Simulation summary

- ZnS (space group P63mc), (10-10) surface, ending in Zn7S7 over Zn6S6, from the bulk band edges: r2SCAN electron affinity 3.91 eV; vs experiment: ZnS (phase not stated): electron affinity = 3.9 eV (300 K)
- monoclinic Pb1 S3(102) surface (space group P2_1/m), top layer Pb (out of PbS), then S (out of PbS) and S, from the bulk band edges: HSE06 electron affinity 4.01 eV
- orthorhombic Ca4 Mg1 S5(105) surface (space group Immm), top layer Ca4 Mg1 S5, then Ca4 Mg1 S5, from the bulk band edges: HSE06 electron affinity 1.90 eV
- aragonite-type lanthanum orthoborate(101) surface, top layer 2 O, then La, from the bulk band edges: r2SCAN electron affinity 0.63 eV
- rhombohedral Bi2 S2 Se1(0001) surface (space group R-3m), top layer S, then Bi, from the bulk band edges: HSE06 electron affinity 5.22 eV
- triclinic C12H12CdN12(001) surface (space group P-1), top layer H (out of CH), then N, C, H, C, NH, H, C, NH, C, H, H, C, NH, C, H, NH, C, H, C, N, N, CH and C, from the bulk band edges: r2SCAN+rVV10 electron affinity 1.64 eV
- rhombohedral barium metatitanate(10-10) surface (space group R3m), top layer half a layer of O, then BaTiO, from the bulk band edges: r2SCAN electron affinity 3.42 eV; vs experiment: BaTiO3 (phase not stated): electron affinity = 3.82 eV (conduction band minimum relative to vacuum)
- orthorhombic DyAlO3 (dysprosium orthoaluminate) (space group Pnma), (100) surface plane, top layer 2 O, then Dy, from the bulk band edges: r2SCAN (remark: 4f levels left out) electron affinity 0.72 eV